First-principles data

Formula & Space group & Functional & Shear modulus [GPa] & Young's modulus [GPa] \\
\hline
AgScSn & F$\bar{4}$3m, cubic & r2SCAN & 41 & 105 \\
spinel Cr$_{2}$MgO$_{4}$ & - & PBE & 62.5 & 167 \\